Calculated properties

Q: What does r2SCAN+rVV10 give for one Rh adatom on unsupported graphene with a hexagonal hexavacancy, one whole carbon ring taken out (where it lands) (remark: the spin state depends on the k-mesh)?
A: The Hirshfeld moment of Rh is 1.09 μB and the net spin moment is 2 μB.

Task: estimate the r2SCAN+rVV10 result for Rh adatom on free-standing 1H-MoS₂ monolayer with a θ = 21.8° 5-7 tilt GB featuring S-S bonds (at the transition state for passing through) (remark: the spin state depends on the k-mesh).
Answer: Hirshfeld moment of Rh 0.27 μB and net spin moment 3 μB

Task: estimate the r2SCAN+rVV10 result for one Rh atom on a substrate-free 1T-TiS₂ single layer with an isolated S vacancy in the upper atomic plane of S (where it lands from below) (remark: the spin state depends on the k-mesh).
Answer: Hirshfeld moment of Rh 0.00 μB and net spin moment 0 μB

Q: What does r2SCAN+rVV10 give for one Rh atom on free-standing monolayer 1T-HfSe2 with two Se vacancies, one in each face and as close as they can be (where it lands) (remark: the spin state depends on the k-mesh)?
A: The Hirshfeld moment of Rh is 0.01 μB and the net spin moment is 1 μB.